Calculated properties

Within r²SCAN, Ca2ScS3 (P-3m1, No. 164) is found to have a density ρ of 2.93 g/cm^3, an energy above the convex hull of competing phases of 42 meV atom⁻¹, an energy of cohesion of 5.15 eV per atom and a density of states at the Fermi energy of 0.28 per eV per atom. Within r²SCAN, LiN (Immm, No. 71) is found to have a density ρ of 1.93 g/cm^3 and a density of states at the Fermi energy of 0.332 per eV per atom. rutile-type OsO2 was studied in r²SCAN, where its density ρ equals 11.59 g/cm^3, its energy above the convex hull of competing phases equals -33 meV atom⁻¹, its energy of cohesion equals 5.65 eV per atom and its density of states at the Fermi energy equals 0.35 per eV per atom. In experiments on it, the density is 11.44 g/cm³ (rutile, X-ray density) and the cohesive energy is 5.47 eV per atom (heats of formation). Within GGA-PBEsol, Zr6PbSn (Pm-3, No. 200) is found to have a density ρ of 8.30 g/cm^3 and a density of states at the Fermi energy of 1.61 per eV per atom. TlPb2S2Br (C2/m, No. 12) was studied in r2SCAN+rVV10, where its density ρ equals 7.46 g/cm^3, its energy above the convex hull of competing phases equals 32 meV atom⁻¹ and its energy of cohesion equals 3.43 eV per atom. Sn2(BF4)F3 (P31m, No. 157) was studied in rev-vdW-DF2, where its density ρ equals 4.06 g/cm^3. CuAlGeS4 (I-4) was studied in rev-vdW-DF2, where its density ρ equals 3.46 g/cm^3 and its energy above the convex hull of competing phases equals -2 meV atom⁻¹. Experimentally, CuAlGeS4 (tetragonal) has a density of 3.35 g/cm³ (directly measured). Within r2SCAN+D4, GaPCl8 (P-4m2, No. 115) is found to have a density ρ of 2.40 g/cm^3 and an energy above the convex hull of competing phases of 13 meV atom⁻¹.